* TaNi5PdAl in #123: PET-OMat-S (machine-learned potential) energy relative to the composition-weighted average of TaPd6Al and TaNi6Al in their P4/mmm forms 56.14 meV atom⁻¹